the Bethe-Salpeter equation (on r2SCAN's bands, from HSE06's gap) predicts that CsBi2Br7 [P-1] (gap: HSE06) has a first bright exciton energy (based on the HSE06 gap) of 3.12 eV.
the Bethe-Salpeter equation (on r2SCAN's bands, from HSE06's gap) gives Pb6GeO8 [#186] (gap: HSE06) a first bright exciton energy (based on the HSE06 gap) of 3.08 eV.
the Bethe-Salpeter equation (on r2SCAN's bands, from HSE06's gap) predicts that NASICON-type PbTi4(PO4)6 (gap: HSE06) has a first bright exciton energy (based on the HSE06 gap) of 3.30 eV.
the Bethe-Salpeter equation (on r2SCAN's bands, from HSE06's gap) gives CsHg2Br5 [#11] (gap: HSE06) a first bright exciton energy (based on the HSE06 gap) of 2.62 eV.